Q: What does RPBE ΔSCF on r2SCAN+rVV10 geometries give for a surface Cu atom (bonded to 7 Cu; level with the surface's top heavy atom; one of 12 alike) of clean Cu(110) surface?
A: The EB(Cu 2p3/2) (EF = 0, calibrated to one experimental line) is 932.39 eV and the XPS chemical shift of Cu 2p3/2 from the substrate component is -0.43 eV.